At the HSE06 level, MgSnCl6 (space group P312) shows a calculated bandgap of 3.2 eV.